Calculated properties

SbAlPAs [Cc] | PET-OMat-S (machine-learned potential) (remark: doubtful: it relaxed to a cell whose proportions differ from the given one's by over 8%; without LO-TO splitting) | highest phonon wavenumber at q = 0 (without LO–TO splitting) 395 1/cm